Calculated properties

O(2×1)/W(110) with threefold-hollow adsorption at θ_O = 0.5, surface W atom (bonded to O and 10 W, and to N of the adsorbate; 1.1 Å below the adsorbate-free surface's top heavy atom) beside the adsorbed product of the step NH3 → NH2* + H* (NH3 dissociates at a bond to H), adsorbed at a surface density of 0.88 × 10¹⁴ per cm²
functional: RPBE ΔSCF on r²SCAN+rVV10 geometries
remark: its lab check passed, but had no case like this; the product may have lower forms
W 4f7/2 binding energy (referenced to the Fermi level, calibrated to one measured line): 31.66 eV
XPS chemical shift of W 4f7/2 from the substrate component: 0.27 eV